r²SCAN gives an O atom (bonded to 2 In and 1 Ga; 3.14 Å from the defect) at interstitial H (charge -1; as H on metal; nearest metals In at 1.9 Å, In at 2.2 Å, Ga at 2.6 Å, Ga at 2.6 Å and Zn at 2.8 Å) in a-InGaZnO4 (remark: such values missed their lab check; a learned potential made the glass; usually not the lowest form at this charge) an oxygen-17 quadrupolar coupling C_Q of 5.44 MHz and a η (EFG) of 0.37.